DFT results

crystal  symmetry  case  method  remark  result
m-HfO2  -  Te_O center, on the O site with 4 Hf neighbours at a mean 2.20 Å, net spin 0 μB at charge +6 and 1 μB at charge +5  r²SCAN  it has rearranged away from the named sites; one charge is never the lowest (negative U); an unsure charge correction; one vibration describes it poorly; such barriers missed their lab check, and real ones can be far lower  classical electron-capture energy barrier from the crossing of the configuration-coordinate curves, initial charge +6 1.74 eV; ΔE_b for e⁻ capture (Marcus), initial charge state +6 0.67 eV
amorphous 5:1:3 indium-gallium-zinc oxide  -  O atom (bonded to 2 In and 1 Ga; 2.85 Å from the defect) at an O vacancy (charge +2; the missing O was bonded to 2 In and 1 Zn; nearest metals Zn at 2.2 Å, In at 2.3 Å, In at 2.7 Å, Zn at 3.2 Å and In at 3.3 Å)  r²SCAN  not checked against measurements; a learned potential made the glass; without the cell's charged background, about 0.2 eV higher per unit of positive charge; with the core hole its sign may differ  initial-state O 1s core-level binding energy shift relative to the O average in the defect-free film 0.70 eV; initial-state contribution to the O 1s binding energy shift, referenced to the same atom with no defect present 0.45 eV
ferroelectric LiTaO3  -  Gd_Li center  DD-RSH-CAM  a further charge may be stable  highest stable charge state 2 e; minimum stable charge state 0.00 e
free pair of neutral molybdenum and silver atoms  -  lowest electronic state found, relative to the separate atoms  scalar-relativistic LDA  not checked against measurements  pair interaction energy at an interatomic distance of 0.3 Å 11514.8 eV; pair interaction energy at an interatomic distance of 0.35 Å 7915.3 eV; pair interaction energy at an interatomic distance of 0.4 Å 5450.1 eV; pair interaction energy at an interatomic distance of 0.45 Å 3862.0 eV; pair interaction energy at an interatomic distance of 0.5 Å 2832.8 eV; pair interaction energy at an interatomic distance of 0.6 Å 1621.8 eV
adsorbed layer of hydrogen atoms on the Si termination of C49-TiSi2(021) (lattice constants a < c < b)  -  1.36 nm² cell  rev-vdW-DF2  not checked against measurements; lies above a mixture of thinner and denser layers in rev-vdW-DF2  mean formation energy per adsorbate at 7.4 per nm², against H2(g) -0.24 eV
zinc-blende GeSi  F-43m  Ag on Si's site  HSE  -  zero-phonon line energy E_ZPL for capture of a hole by the defect with charge -1 0.61 eV; relaxation energy E_rel (hole capture, initial charge -1) 0.13 eV; average phonon energy ⟨ħω⟩ for hole trapping at a defect of charge -1 31 meV; S (Huang–Rhys, lower bound) for h⁺ capture at q = -1 4.1; crossing-point barrier for nonradiative multiphonon hole capture by the center in charge state -1 0.46 eV; emission peak energy for radiative hole capture in charge state -1 0.48 eV
(-111) face of bare monoclinic ZrO2  -  ordered monolayer of the sulfonic acid C18H38O3S (R-SO3H → RSO3* + H*, R = octadecyl, H* on a surface anion), 2.25 molecules per nm², 1 per cell  optB88-vdW on rev-vdW-DF2 geometries  not checked against measurements  monolayer formation energy per molecule from the uncoated substrate and the vapor (negative values favorable) -5.14 eV
w-AlN:B with B at 16.7% of cation sites  -  stress-free, one quasi-random Al40B8N48 cell  DFT-LDA  -  stiffened longitudinal acoustic velocity along c 11.17 km/s